Computed values

| Compound | Space group | Case | Functional | Result |
|---|---|---|---|---|
| MnZnO₂ | P4̄m2, #115 | - | PBEsol+DMFT | largest lasting moment of a d shell in the paramagnet 4.815 μB; largest instantaneous moment of a d shell 4.834 μB |
| Sc₂AlN₃ | C2/m, #12 | +1.5% [010]/[100] shear strain | PBEsol | lowest optical phonon at the zone centre (negative if imaginary) 152.0 cm⁻¹ |